Simulation summary

| Compound | Space group | System | Functional | Surface energy [J/m2] |
|---|---|---|---|---|
| Cs₃Tl₂Cl₉ (cesium nonachlorodithallate(III)) | R3̄c, No. 167 | (011̄2) surface, top layer half a plane of Cl, then Cs | r²SCAN+rVV10 | 0.19 |
| Ge1 Ni1 Zr1 | Pnma, No. 62 | (001) surface, top layer Ni, then Ge | DFT (r2SCAN) | 2.15 |
| C₁₀H₁₈O₄Sn₂ | P1̄, No. 2 | (011̄) surface, top layer H, then 2 H (out of 3 H), C, half a plane of H, Sn, HC, H (out of 3 H), C, H, 2 H and H | r²SCAN+rVV10 | 0.23 |
| Bi3 O2 Se3 | I4/mmm, No. 139 | (101) surface, top layer Bi, then O, Se and Bi | r²SCAN+rVV10 | 0.58 |
| Ba2 Sb3 | P2₁/c, No. 14 | (010) surface, top layer Sb, then Sb (out of BaSb), Ba (out of BaSb) and Sb | r²SCAN+rVV10 | 0.60 |
| Rh1 V1 Zn1 | P4/nmm, No. 129 | (101) surface, top layer VZn, then 2 Rh | DFT (r2SCAN) | 2.29 |
| In3 Se3 Te1 | R3̄, No. 148 | (101̄4) surface, top layer Se, then In | r²SCAN+rVV10 | 0.42 |
| AlB2-type U₂Ti | - | (101̄0) surface, top layer half a plane of Ti, then U | DFT (r2SCAN) | 2.38 |
| Ni2 Rh1 Te6 | P3̄1m, No. 162 | (101̄2) surface, top layer half a plane of Te, then half a plane of Te, Ni, half a plane of Te and Rh | r²SCAN+rVV10 | 0.58 |
| Be13 Np1 | Fm3̄c, No. 226 | (100) surface, top layer half a plane of Np, then 2 Be | DFT (r2SCAN) | 2.27 |
| Ba1 Mn2 O3 | Immm, No. 71 | (011) surface, top layer half a plane of Ba, then O | r²SCAN+U | 0.84 |
| Pt3Si | C2/m | (110) surface, ending in Pt over Pt2Si | DFT (r2SCAN) | 1.50 |